First-principles data

| crystal | space group | system | theory | remark | result |
|---|---|---|---|---|---|
| LuRuGe | Pnma | r2SCAN cell and atomic positions, with c > a > b | DFT (PBEsol) | - | a-axis ρ₀λ figure of merit in the constant-mean-free-path approximation 26.5 ×10⁻¹⁶ Ω m²; product of bulk resistivity and electron mean free path for current along b, with constant mean free path 10.3 ×10⁻¹⁶ Ω m²; c-axis ρ₀λ figure of merit in the constant-mean-free-path approximation 14.8 ×10⁻¹⁶ Ω m²; ρλ product (constant mean free path, from the direction-averaged conductivity) 14.8 ×10⁻¹⁶ Ω m² |
| monolayer MoS2 on a polar monolayer of α-In2Se3-type Ga2S3 | - | 2×2 on √3×√3 cells, rotated by 30°, the polar layer strained to fit, as the polar layer's dipole switches from away from MoS2 to toward it | rev-vdW-DF2 with spin-orbit coupling | not checked against measurements | change in the valence band discontinuity ΔEv (MoS2 minus polar layer) -1.308 eV; atom-averaged electrostatic potential shift, MoS2 minus polar layer 1.299 V |
| gas-phase EI fragmentation pathway PtCl(CO)2 + e⁻ → [PtCl(CO)]⁺ + CO + 2e⁻ | - | - | r2SCAN-D4//ωB97X-D3(BJ) | not checked against measurements | thermodynamic threshold energy at 0 K 11.23 eV |
| zinc-blende SiGe | F-43m | interstitial H next to interstitial H, an ordered alloy, charge 0, C2v symmetry, local vibrational mode: the highest of 4, mainly a stretch of H-H | RPBE at r2SCAN's lattice | - | harmonic vibrational frequency (64-site supercell, single k-point) 3759 1/cm |
| adsorbate-free Ru (0001) facet | - | Si atom (in H3NSi3; bonded to H and N, and to 3 Ru of the surface) of reacted trisilylamine (split into H6NSi3 (on Ru) and 3 × H (on Ru)), coverage = 0.99/nm2 | r2SCAN ΔSCF on r2SCAN+rVV10 geometries | not checked against measurements; other products may be lower | vacuum-referenced Si 2p3/2 BE shift (adsorbate-free substrate's work function added) from the gas-phase SiH3(NSi2H6) value for Si with bonds to 3 H and N -2.12 eV; initial-state part of the Si 2p3/2 shift (relative to Si bonded to 3 H and N in gaseous SiH3(NSi2H6), after adding the adsorbate-free surface's work function) 1.09 eV; final-state (screening) part of the Si 2p3/2 shift (relative to Si bonded to 3 H and N in gaseous SiH3(NSi2H6), after adding the adsorbate-free surface's work function) -3.21 eV |
| amorphous SiO2 with 4.1 OH per nm² | - | reaction OH* + tBuCOOH → O2CtBu* + H2O (tBuCOOH = pivalic acid), 1.45 nm² cell, gas at 10 Pa | transition-state theory on r2SCAN+rVV10 | this method missed its lab check on sticking probabilities; one patch of a glass that a learned potential made; the saddle covers only part of the step; the slab has a lower form | log10(net TOF / s⁻¹) at 150 °C, without competing reactions -1.9; log10(net TOF / s⁻¹) at 250 °C, without competing reactions -1.5; log10(net TOF / s⁻¹) at 350 °C, without competing reactions -1.6; log10(net TOF / s⁻¹) at 450 °C, without competing reactions -1.6 |
| SiF4(ads) on hex. MoSi2(10-11) (Si-term.) | - | - | detailed balance with unit sticking on rev-vdW-DF2 | this method missed its lab check on binding energies | log10(k_des/s⁻¹) at 200 °C 13.0; log10(k_des/s⁻¹) at 300 °C 13.2; log10(k_des/s⁻¹) at 400 °C 13.3 |
| amorphous mixed oxide of indium, gallium and zinc in the atomic proportions 10:1:1 | - | O atom (bonded to 3 In and 1 Zn; 3.64 Å from the defect) at an O vacancy (charge 0; the missing O was bonded to 2 In and 1 Zn; nearest metals In at 1.7 Å, In at 1.9 Å, Zn at 2.1 Å, In at 3.4 Å and In at 3.5 Å) | r2SCAN meta-GGA | such values missed their lab check; a learned potential made the glass; it may ionize in a larger cell | ¹⁷O C_Q 1.93 MHz; electric-field-gradient (EFG) asymmetry η 0.37 |